Calculated properties

| crystal | symmetry | case | theory | remark | result |
|---|---|---|---|---|---|
| zinc blende gallium phosphide | - | Si_{Ga}–Hᵢ, charge +1, spin 1/2, about C3v symmetry, nucleus: H with 1 P at 1.62 Å and 1 Si at 1.63 Å, part of the defect, 1.62 Å from the atom with the most spin | r2SCAN on HSE06 geometries | this charge is never the stable one | ¹H isotropic hyperfine coupling constant -67.6 MHz; electron–nuclear dipolar coupling A_dip of ¹H (A∥ = A_iso + 2A_dip) 26.9 MHz; integrated spin magnetization in the atom's Voronoi volume 0.145 electrons |
| wurtzite aluminum nitride | - | W_{Al}, charge 0, spin 3/2, about Cs symmetry, nucleus: N with 3 Al at 1.87 to 1.89 Å and 1 W at 2.00 Å, 2.0 Å from the atom with the most spin, mean of 2 alike | DD-PBE0 on HSE06 geometries | the ground state is unsure | isotropic hyperfine parameter A_iso of ¹⁴N -0.40 MHz; dipolar hyperfine coupling T of ¹⁴N (A∥ = A_iso + 2T) 1.27 MHz; ¹⁴N NQCC -0.57 MHz; integrated spin magnetization in the atom's Voronoi volume 0.123 electrons |
| H_i in a-In-W-O (In:W = 14:1) | - | structure 4, 156 atoms per cell | r2SCAN + transition-state theory | a learned potential made the glass; the activation energy is too high, to judge by measurements on In-Ga-Zn oxides | log10 diffusion coefficient (cm²/s) of the defect with charge +1 at T = 100 °C -16.9; log10 diffusion coefficient (cm²/s) of the defect with charge +1 at T = 200 °C -13.9; log10 diffusion coefficient (cm²/s) of the defect with charge +1 at T = 300 °C -11.9; log10 diffusion coefficient (cm²/s) of the defect with charge +1 at T = 400 °C -10.5 |
| amorphous In-Ga-Zn-O (In:Ga:Zn = 1:1:4) | - | Zn atom (bonded to 5 O; 3.87 Å from the defect) at an O vacancy holding two H (charge 0; as two H on metals; the missing O was bonded to 2 In and 2 Zn; nearest metals In at 2.0 Å, Zn at 2.1 Å, Zn at 2.2 Å, In at 2.9 Å and Ga at 3.1 Å) | HSE06 on r2SCAN geometries | such values missed their lab check; a learned potential made the glass; the sign means little, as η is near 1 | electric quadrupole interaction constant C_Q(⁶⁷Zn) -29.5 MHz |
| Mn_Co at the Si-terminated CoSi₂(111)/Si-terminated 3C-SiC(111) coincidence interface | - | one impurity atom per 1.10 nm², near-coincidence match of 9:13 surface cells, in-plane rotation 13.9°, misfit accommodated by straining SiC 1.5% and 1.5% | r2SCAN | this method missed its lab check; an idealized interface, with no sites tried inside the SiC | Rice-Wang change in work of separation per solute atom, solute on the CoSi₂ fracture surface (negative if embrittling) -0.14 eV; W_sep(segregated) − W_sep(clean) per unit area, solute on the CoSi₂ fracture surface -0.02 J/m² |
| a Si vacancy near the interface of HfO2/SiO2 on Si(110) | - | 2.8 Å into the Si from interface 1, the upper (110) face of Si against SiO2, at a site bonded to 4 Si | HISS | one site in one model; includes a wider rearrangement of the stack; not converged with the cell's size; the same calculation in HSE06 missed its lab check | U_eff (q = +1) -0.23 eV |
| 4H-SiC | P63mc | P on Si's site next to interstitial O, 4H polytype, charge -1, Cs symmetry, local vibrational mode: the 5th highest of 5, mostly of atoms other than the defect's O and P, in a phonon gap | r2SCAN | its lab check passed, but had no case like this | harm. freq. 652 cm^-1 |
| gas-phase dissociation Ta(CH2SiMe3)Cl4⁺ → TaCl4⁺ + CH2SiMe3 | - | - | ωB97M-V//ωB97X-D3(BJ) | not checked against measurements; the ion is at best metastable | D(0 K) 0.68 eV |
| amorphous In-Ga-Zn-O (In:Ga:Zn = 3:2:1) | - | O atom (bonded to 3 In; 2.64 Å from the defect) at interstitial H (charge -1; as H on metal; nearest metals Zn at 1.6 Å, In at 1.9 Å, In at 2.8 Å, Ga at 3.1 Å and In at 3.4 Å) | r2SCAN | such values missed their lab check; a learned potential made the glass; usually not the lowest form at this charge; includes a lasting rearrangement of the glass | ¹⁷O QCC (C_Q) 5.40 MHz; electric field gradient asymmetry parameter 0.41 |
| reduced-density amorphous InGaZnO₄ (ρ = 4.75 g cm⁻³) | - | O atom (of those within 4 Å) whose 1s level changes most at an O vacancy (charge +2) | LAK with a full core hole on r2SCAN geometries | such values missed their lab check; a learned potential made the glass; some sites aren't minima in HSE06; some sites include a lasting rearrangement of the glass | 1σ of the O K-edge XANES centroid (N = 36 sites) 0.25 eV; E_centroid (O K-edge XAS, 528–548 eV, 1 eV broadening, calibrated to expt. ZnO peak, avg. of the 3 sites bonded to 2 Ga + 1 Zn) 538.44 eV; E_centroid (O K-edge XAS, 528–548 eV, 1 eV broadening, calibrated to expt. ZnO peak, avg. of the 5 sites bonded to 2 In + 1 Ga) 538.29 eV; E_centroid (O K-edge XAS, 528–548 eV, 1 eV broadening, calibrated to expt. ZnO peak, avg. of the 3 sites bonded to 3 In + 1 Zn) 538.06 eV; E_centroid (O K-edge XAS, 528–548 eV, 1 eV broadening, calibrated to expt. ZnO peak, avg. of the 6 sites bonded to 1 In + 2 Ga) 538.51 eV; 5-site mean of the normalised first moment M1/M0 of the O K-edge XAS for absorbers bonded to 1 In, 1 Ga and 1 Zn (528–548 eV integration window, 1 eV broadening, calibrated against the measured ZnO peak) 538.47 eV |
| α-cristobalite SiO2(101) with 4.9 single silanols per nm² | - | band of the Si-O stretch of OH bonded to Si (mixed with the wag of SiH2 bonded to N and O; the lower in wavenumber of 2 such; 2 modes per cell) at the reacting site after the step O-SiMe3* + SiH2(NEt2)2 → O-SiH2(NEt2)* + SiMe3(NEt2) (earlier: SiMe3(NMe2) binds at O-H and loses NMe2 as HNMe2), 1.6 nm² cell | PBEsol | not checked against measurements; the product may have lower forms; rough, from few k-points | IR intensity per cell summed over both in-plane directions 330 km/mol |
| the reaction HI* → H* + I* on Al/Rh-terminated RhAl(110) precovered with 7.9 P per nm² | - | 1.01 nm² cell | optB88-vdW//rev-vdW-DF2 | the same calculation in rev-vdW-DF2 missed its lab check on clean surfaces' barriers; the layer has a lower arrangement that the search missed; the search may have missed a lower arrangement of the layer; no saddle, as the path falls straight to the products; a reactant or product has no intact minimum | maximum energy along the proposed reaction path, relative to the gas-phase reactant -0.51 eV |
| V_O–H complex near the a-HfO₂/a-SiO₂ interface, model 2 | - | at a depth of 0.3 Å in amorphous HfO₂ from interface 1 | TASK | one site in one model; the same calculation in HSE06 missed its lab check | ε(+1/-1) − E_VBM, a-HfO₂ 4.10 eV |
| monoclinic ZrO2 | P21/c | Ta on Zr's site next to Y on Zr's site, charge -1, spin 1/2, about C1 symmetry, nucleus: Zr with 7 O at 2.07 to 2.26 Å, 3.46 Å from the atom with the most spin | HSE06 | hardly checked against measurements for such a metal; the isotropic part is numerically unsure by about 3 MHz; the isotropic part lacks core polarization | ⁹¹Zr hyperfine interaction tensor eigenvalue closest to zero -4.84 MHz; ⁹¹Zr hyperfine interaction tensor eigenvalue of second-largest magnitude -5.06 MHz; ⁹¹Zr hyperfine interaction tensor eigenvalue of greatest magnitude -6.47 MHz |
| parallel bilayer of MgBr2 on GaSe in AbbA AbC stacking | - | stacking listed bottom to top, anions in uppercase, layers strained to a common in-plane lattice constant | HSE06-D3(BJ) on r2SCAN+rVV10 geometries | not checked against measurements; sensitive to the layer spacing, which this method didn't relax | ΔE relative to the AbbA BcA configuration 80.01 meV per unit cell |
| the reactant complex of the gas-phase oxidative addition Ir(EtCp) + HBr → IrH(EtCp)Br | - | triplet | ωB97X-D3(BJ) | - | scissile Br–H bond distance 1.43 Å; Mayer bond order for the bromine–hydrogen bond that undergoes cleavage in the reaction 0.93; iridium–bromine distance for the bond that the reaction forms 2.45 Å; Mayer bond order of the Ir–Br bond formed in the reaction 0.57; iridium–hydrogen distance for the bond that the reaction forms 3.17 Å; Mayer bond order of the Ir–H bond formed in the reaction 0.00 |
| non-crystalline Mo₃₆Si₂₄O₄₀ | - | formed by rapid cooling of the melt | r2SCAN on PBEsol geometries | its elements have begun to separate, so it may depend on the cell's size; a learned potential made the glass | DOS at the Fermi level 0.31 states/(eV atom) |
| monoclinic HfO2 | P21/c | interstitial Ag, charge +2, spin 1/2, about Ci symmetry, nucleus: Hf with 7 O at 2.04 to 2.22 Å, 2.99 Å from the atom with the most spin, mean of 2 alike | PBEsol on HSE06 geometries | hardly checked against measurements for such a metal; the isotropic part lacks core polarization | Hf-177 isotropic HFCC -5.46 MHz; dipolar ¹⁷⁷Hf hyperfine coupling constant T (A∥ = a_iso + 2T) -0.20 MHz |
| amorphous Ga-Zn-O with Ga:Zn = 1:1 | - | Ga atom (bonded to 4 O; 3.11 Å from the defect) at interstitial H (charge +1; as a hydroxyl; nearest metals Ga at 2.4 Å, Zn at 2.6 Å, Ga at 2.7 Å, Zn at 2.9 Å and Ga at 3.1 Å) | r2SCAN | not checked against measurements; a learned potential made the glass; without the cell's charged background, about 0.2 eV higher per unit of positive charge; with the core hole its sign may differ | initial-state contribution to the Ga 1s binding energy shift from the average over Ga atoms in the defect-free film -0.25 eV; initial-state Ga 1s core-level binding energy shift relative to the same atom in the defect-free structure 0.10 eV |
| heavily doped AlSb (F-43m) with 3.12% substitution of Al by Cd ([Cd] = 5.4×10²⁰ cm⁻³) | - | periodically repeated neutral impurity, at the pure host's r2SCAN+rVV10 lattice constants, SOC not included | r2SCAN | not checked against measurements | hole Fermi energy Ev − EF of the undoped host at equal hole density in the rigid-band approximation 0.174 eV; g(EF) of the undoped host in the rigid-band model at equal hole concentration 4.7e+21 per eV per cm³ |
| cristobalite-like germanium diselenide | I4̄2d, tetragonal | Pb_{Ge} | HSE06 | a further charge may be stable | highest stable charge q 0.00 e; minimum stable charge state -2 e |
| amorphous Ga-Zn oxide (Ga:Zn = 2:1) | - | O atom (bonded to 2 Ga and 1 Zn; 2.85 Å from the defect) at an O vacancy (charge 0; the missing O was bonded to 2 Ga and 1 Zn; nearest metals Ga at 1.4 Å, Ga at 1.5 Å, Zn at 2.1 Å, Zn at 3.1 Å and Ga at 3.1 Å) | LAK on r2SCAN geometries | such values missed their lab check; a learned potential made the glass | ¹⁷O QCC (C_Q) 4.83 MHz |
| amorphous In-Ga-O with In:Ga = 1:1 | - | O atom (bonded to 2 In and 1 Ga; 2.91 Å from the defect) at an O vacancy holding two H (charge +2; as one H on metal and a hydroxyl; the missing O was bonded to 2 In and 1 Ga; nearest metals Ga at 1.8 Å, In at 2.3 Å, In at 2.9 Å, In at 3.7 Å and Ga at 3.7 Å) | HSE06 on r2SCAN geometries | such values missed their lab check; a learned potential made the glass | ¹⁷O QCC (C_Q) 5.24 MHz |
| reaction SiH4* → SiH3* + H* on Si-terminated tetragonal MoSi2(112) precovered with 3.6 (Cp) per nm² | - | cell cross-section 1.65 nm^2 | optB88-vdW//rev-vdW-DF2 | not checked against measurements; the layer rearranges into a higher form than its reference, and a lower one may exist; the search may have missed a lower arrangement of the layer | reaction energy at infinite separation of the adsorbed species -0.05 eV |